[rev-vdW-DF2//r2SCAN+rVV10] uncovered amorphous HfO₂ surface, etch step ClF3(g) → ClF (near the surface, with no covalent bond to it) + F (on 1 Hf) + F (on 1 O) (ClF3 breaking its Cl-F bond), lateral cell area of 1.19 nm² (remark: not checked against measurements; one patch of a glass that a learned potential made): E(lowest product found) − E(separated reactants) for the same dissociation (product bonding may differ from the equation) = -2.71 eV